DFT results

HfTi4CN4 (space group Imm2) by PET-MAD-S 1.6 (machine-learned potential) -> E_f -1.81 eV/atom
HfTa3C4 (space group Pm-3m) by vdW-DF-cx -> E_f -0.84 eV/atom
Ga6SbPS4 (space group C2/m) by PET-MAD-S 1.6 (machine-learned potential) -> E_f -0.35 eV/atom
InGaN2 (space group I-42d) by PET-OMAD-S (machine-learned potential) -> E_f -0.29 eV/atom
Li2VNbO6 (space group R3) by PBEsol -> E_f -2.52 eV/atom
B2 AuZn (space group Pm-3m) by revPBE (remark: doubtful: it includes the strain energy of another functional's geometry) -> E_f -0.23 eV/atom; vs lab value: formation enthalpy = -46.1 kJ/mol (298 K)
InCuO (space group P4_322) by MACE-MPA-0 (machine-learned potential) -> E_f -0.56 eV/atom
Ti2NbMoAl12 (space group P4/mmm) by PBE (remark: doubtful: it includes the strain energy of another functional's geometry) -> E_f -0.38 eV/atom
MnCoNi6 (space group R-3m) by r²SCAN (remark: doubtful: it includes the strain energy of another functional's geometry) -> E_f 0.01 eV/atom
MnNiAsBr (space group P3m1) by PET-OMat-S (machine-learned potential) -> E_f -0.20 eV/atom
Na2ZnO2 (space group P21/c) by PW91 (remark: doubtful: it includes the strain energy of another functional's geometry) -> E_f -1.41 eV/atom; vs lab value: Na2ZnO2 (phase not stated): formation enthalpy = -188 kcal/mol (298 K)
beta-Mn2V2O7 by PBE+U -> E_f -2.32 eV/atom
TaZr2C2N (space group P3m1) by PBEsol -> E_f -1.13 eV/atom
AgZnFeF6 (space group P321) by PBE+U -> E_f -2.29 eV/atom
Ti4MoN5 (space group R-3m) by PET-OMAD-S (machine-learned potential) -> E_f -1.63 eV/atom
CuNdO2 (space group I4_1/amd) by MACE-MPA-0 (machine-learned potential) -> E_f -2.14 eV/atom